r2SCAN+rVV10 predicts that single Pb atom on freestanding 1T-HfSe₂ monolayer with one Se vacancy in the top Se layer (adsorbed from above) has a Bader charge of Pb of 0.29 e, a shortest Pb-Se distance of 3.02 Å and a shortest Pb-Hf distance of 3.34 Å.